First-principles data

r2SCAN predicts that LaScNi2Ga2 in P-3m1 has a formation enthalpy of -0.63 eV/atom. optPBE-vdW gives Ba3 In2 O4 S2(1 0 1) surface in I4/mmm (thickness t = 12.7 Å) (remark: doubtful: it includes the strain energy of another functional's geometry) a surface energy γ of 0.79 J/m^2. PET-OMat-S (machine-learned potential) gives TiV2Mo in F-43m an average volume per atom of 14.7 Å3/atom. r2SCAN+rVV10 predicts that the neutral manganese self-interstitial (Mnᵢ) in As1 I6 Mn1 Tl1 in P312 (calculated in a cell of 27 atoms) has a net magnetic moment of the simulation cell (spin only) of 20 Bohr magnetons and a largest on-site spin moment of 4.612 Bohr magnetons.